At the r²SCAN+rVV10 level, FeS [Cmme] shows a gap slope with pressure of -61.7 meV/GPa, a calculated gap slope with log volume of 1.62 eV, a calculated least direct gap slope with log volume of 1.38 eV, a log moment slope with log volume of 0.21 and a hydrostatic bulk modulus of 26.3 GPa. When FeS (troilite, P-62c) is measured, the bulk modulus is 82 GPa (single crystal, 298 K, DAC XRD compression).
At the r²SCAN level, YRhP [P-6m2] shows an interband ε2 (0.5 eV) of 1.2, an interband ε2 (0.75 eV) of 32, an interband ε2 (1 eV) of 22, an interband ε2 (1.25 eV) of 18, an interband ε2 (1.5 eV) of 22 and an interband ε2 (2 eV) of 13.
According to r²SCAN+rVV10, C6H9N15O4 [P-1] has a distance to the next valence band of 0.27 eV.
According to r²SCAN+rVV10, C16H20Mo6N6O22Zn [P-1] has an elastic constant (C24) of -21.3 GPa, an elastic constant (C25) of 8.9 GPa, an elastic constant (C26) of -10.8 GPa, an elastic constant (C34) of -20.2 GPa, an elastic constant (C35) of 2.3 GPa and an elastic constant (C36) of -8.9 GPa.